Calculated properties

* hexagonal As2 Co1 W1 (P63/mmc, No. 194): DFT-PBEsol lowest Γ-point phonon frequency excluding acoustic modes (imaginary reported as negative) 93.73 cm⁻¹
* monoclinic Cu4 Fe1 S7 Si2 (C2, No. 5): MACE-MPA-0 (machine-learned potential) (remark: not the ground state) lowest Γ-point phonon frequency excluding acoustic modes (imaginary reported as negative) 65.96 cm⁻¹
* TiAg2Al5 (I4/mmm): HSE12 lowest Γ-point phonon frequency excluding acoustic modes (imaginary reported as negative) 88.96 cm⁻¹
* trigonal Cd4 Hg1 Se6 Zn1 (P3m1, No. 156): Stillinger-Weber (force field) lowest Γ-point phonon frequency excluding acoustic modes (imaginary reported as negative) 28.67 cm⁻¹
* cubic Cr3 Sn1 (Pm-3n, No. 223): BEEF-vdW lowest Γ-point phonon frequency excluding acoustic modes (imaginary reported as negative) 90.30 cm⁻¹
* tetragonal Si1 Ta8 (I4/mmm, No. 139): PET-OMat-S (machine-learned potential) lowest Γ-point phonon frequency excluding acoustic modes (imaginary reported as negative) 59.75 cm⁻¹
* tetragonal Nb8 Ru3 Zn1 (P4/mmm, No. 123): DFT-PBEsol lowest Γ-point phonon frequency excluding acoustic modes (imaginary reported as negative) 45.68 cm⁻¹
* trigonal ordered Mg0.125Cd0.5Zn0.375Te (P3m1, No. 156): PET-MAD-S 1.6 (machine-learned potential) lowest Γ-point phonon frequency excluding acoustic modes (imaginary reported as negative) 14.22 cm⁻¹
* rhombohedral Bi2 S4 Sr3 Te2 (R-3m, No. 166): HSE06+D3(BJ) lowest Γ-point phonon frequency excluding acoustic modes (imaginary reported as negative) 26.24 cm⁻¹
* tetragonal Al4 Cu3 Ru1 (P4/mmm, No. 123): MACE-MPA-0 (machine-learned potential) lowest Γ-point phonon frequency excluding acoustic modes (imaginary reported as negative) 85.71 cm⁻¹
* hexagonal Br3 H1 Sn1 (P63, No. 173): r2SCAN+D3(BJ) lowest Γ-point phonon frequency excluding acoustic modes (imaginary reported as negative) 36.23 cm⁻¹
* Hg4Te2SSe (Cm): Stillinger-Weber (force field) lowest Γ-point phonon frequency excluding acoustic modes (imaginary reported as negative) 37.96 cm⁻¹
* hexagonal In2 Pu1 (P6/mmm, No. 191): SevenNet-l3i5 (machine-learned potential) (remark: not the ground state) lowest Γ-point phonon frequency excluding acoustic modes (imaginary reported as negative) -41.23 cm⁻¹
* InB5P3Sb3 (P3m1): PET-OMat-S (machine-learned potential) lowest Γ-point phonon frequency excluding acoustic modes (imaginary reported as negative) 20.82 cm⁻¹
* rhombohedral Co7 Cu1 Nb3 Ti1 (R3m, No. 160): MACE-MPA-0 (machine-learned potential) lowest Γ-point phonon frequency excluding acoustic modes (imaginary reported as negative) 64.44 cm⁻¹
* rhombohedral Ga1 Hf2 N1 (R-3m, No. 166): MACE-MPA-0 (machine-learned potential) lowest Γ-point phonon frequency excluding acoustic modes (imaginary reported as negative) 76.08 cm⁻¹
* Cu2Sc2Se2TeS (P1): PET-OMAD-S (machine-learned potential) lowest Γ-point phonon frequency excluding acoustic modes (imaginary reported as negative) 64.06 cm⁻¹
* NiAg4Al5 (P3m1): PET-OMat-S (machine-learned potential) lowest Γ-point phonon frequency excluding acoustic modes (imaginary reported as negative) 23.16 cm⁻¹
* Sc4FeZn (P4/mmm): DFT-PBEsol lowest Γ-point phonon frequency excluding acoustic modes (imaginary reported as negative) 80.94 cm⁻¹
* orthorhombic B2 Ba1 In2 O7 (Cmcm, No. 63): SevenNet-l3i5 (machine-learned potential) lowest Γ-point phonon frequency excluding acoustic modes (imaginary reported as negative) 26.80 cm⁻¹
* EuSi2 (I41/amd): DFT-r2SCAN lowest Γ-point phonon frequency excluding acoustic modes (imaginary reported as negative) 100.1 cm⁻¹
* hexagonal Hf3 S1 (P6322, No. 182): DFT-r2SCAN lowest Γ-point phonon frequency excluding acoustic modes (imaginary reported as negative) 47.68 cm⁻¹
* C5RuSe5 (C2/c): rVV10 lowest Γ-point phonon frequency excluding acoustic modes (imaginary reported as negative) 12.95 cm⁻¹
* LaGa2 (P6/mmm): AM05 lowest Γ-point phonon frequency excluding acoustic modes (imaginary reported as negative) 66.55 cm⁻¹
* SrGaSiH (P3m1), -2.4% biaxial strain in the (10-10) plane: DFT-r2SCAN lowest Γ-point phonon frequency excluding acoustic modes (imaginary reported as negative) 135.9 cm⁻¹
* La2TaNbO8 (C2): SevenNet-l3i5 (machine-learned potential) lowest Γ-point phonon frequency excluding acoustic modes (imaginary reported as negative) 95.47 cm⁻¹
* Mo2In2C (P63/mmc): PET-OMAD-S (machine-learned potential) lowest Γ-point phonon frequency excluding acoustic modes (imaginary reported as negative) 21.22 cm⁻¹
* tetragonal Al2 Ni1 Ru1 (P4/mmm, No. 123): DFT-HSE06 lowest Γ-point phonon frequency excluding acoustic modes (imaginary reported as negative) 163.2 cm⁻¹
* tetragonal Al3 Cu1 Pt1 (I4mm, No. 107): PET-OMat-S (machine-learned potential) lowest Γ-point phonon frequency excluding acoustic modes (imaginary reported as negative) 91.89 cm⁻¹
* rhombohedral Co1 Fe2 Ni2 Pd3 (R3m, No. 160): MACE-MPA-0 (machine-learned potential) lowest Γ-point phonon frequency excluding acoustic modes (imaginary reported as negative) 45.47 cm⁻¹
* tetragonal Fe1 Pt9 W2 (P4/mmm, No. 123): PET-OMat-S (machine-learned potential) lowest Γ-point phonon frequency excluding acoustic modes (imaginary reported as negative) 56.96 cm⁻¹
* tetragonal Co2 Fe1 Nb1 (P4/mmm, No. 123): DFT-PBEsol (remark: not the ground state) lowest Γ-point phonon frequency excluding acoustic modes (imaginary reported as negative) 152.8 cm⁻¹